First-principles data

crystal & space group & case & method & net magnetization [Bohr magnetons per atom] \\
\hline
monoclinic TbHO$_{2}$ & - & - & r2SCAN meta-GGA & 1.5 \\
FeCo$_{3}$Ge & Cmcm, orthorhombic & (010)-oriented surface, 14.1 Å film & HSE06 hybrid DFT & 1.6 \\
Mn$_{2}$FeGe & F$\bar{4}$3m, cubic & (110)-oriented surface, 4.0 Å film & HISS & 2.8 \\
NiTi$_{2}$O$_{5}$ & Cmcm, orthorhombic & - & HSE06 hybrid DFT & 0.2 \\
MnB$_{3}$ & C2/m, monoclinic & - & HSEsol & 0.4 \\
LaY$_{2}$IrO$_{7}$ & Cmcm, orthorhombic & - & HISS & 0.2 \\
La2NiRuO6 & P21/c & - & HSE06 hybrid DFT & 0.4 \\
Ca2CuFeO3Se & P4/nmm & (100) surface, 7.6 Å film & HSE03 & 0.6 \\